Calculated properties

crystal, symmetry, system, method, remark, result
CaMg5Pt6, Cmmm, "(010) surface, 6.4 Å film", HSE, doubtful, "near-Fermi-level density of states (DOS, window half-width ≈ 0.2 eV) 0.359 states/eV per atom"
NaO3, "Imm2, #44", "(100) facet, film 9.3 angstroms in thickness", HISS, -, computed band-gap energy 0.00 eV
In4Au3Sb2, "P3m1, #156", "substitutional zinc impurity at the gold site (next to 7 In and 1 Sb), sublattice concentration 1/12", HSE, -, "near-Fermi-level density of states (DOS, window half-width ≈ 0.4 eV) 0.294 states/eV per atom"
Al2NiPtTi2, "P-6m2, #187", -, HISS, -, computed band-gap energy 0.00 eV
AlGa2Y6, "P-62m, #189", "neutral yttrium vacancy (12-fold site), 27-atom supercell, elemental reference states", HSE, doubtful: it includes the strain energy of another functional's geometry, energy of formation 1.56 eV
Al3Ga3P4As2, "Cm, #8", "neutral gallium vacancy (site 3 of 3), 36-atom supercell, elemental reference states", SevenNet-0 (machine-learned potential), -, energy of formation 2.46 eV
Zr6CO2, P-31m, -, LAK, -, "near-Fermi-level density of states (DOS, window half-width ≈ 0.4 eV) 0.719 states/eV per atom"
GaZn2CaSi, "I-4m2, #119", "substitutional lead impurity at the gallium site, sublattice concentration 1/5", r²SCAN+SOC, -, "near-Fermi-level density of states (DOS, window half-width ≈ 0.4 eV) 0.244 states/eV per atom"
SnHf3S8, "P2/m, #10", "substitutional niobium impurity at the hafnium site (site 1 of 2), sublattice concentration 1/6", r²SCAN+D3(BJ), -, total spin magnetic moment of the cell 1 μ_B; largest on-site spin moment 0.481 μ_B
NiHfSi2, "P4/nmm, #129", "substitutional iron impurity at the nickel site, sublattice concentration 1/8", HISS, -, "near-Fermi-level density of states (DOS, window half-width ≈ 0.4 eV) 0.361 states/eV per atom"
V2PbBa3O8, "Amm2, #38", -, HSE, -, largest on-site spin moment 0.870 μ_B
delafossite CuGaO2, R-3m, "Na substituting for Ga, 25% Na", r²SCAN, -, cell parameter a 3.041 Å; cell parameter along the c axis 16.94 Å; average distance from the dopant site to its 6 nearest neighbors 2.186 Å; per-atom volume change ΔV/V_0 3.813 %
Ti2TaSr3O9, "P-3m1, #164", "neutral tantalum-on-strontium antisite defect (site 1 of 2), 45-atom supercell, elemental reference states", GGA-PBEsol, -, energy of formation 6.42 eV
Zn2CuTa, "P4mm, #99", "(110) facet, film 5.9 angstroms in thickness", GGA-PBEsol, -, E_vac − E_F 4.41 eV
Sn2PtLa, "P21/m, #11", "substitutional zirconium impurity at the lanthanum site (15-fold site), sublattice concentration 1/8", r²SCAN+SOC, doubtful: it includes the strain energy of another functional's geometry, substitution energy E_sub 1.77 eV
AgBaP, "P63/mmc, #194", "(11-20) facet, film 11.1 angstroms in thickness", GGA-PBEsol, -, electron affinity χ 3.15 eV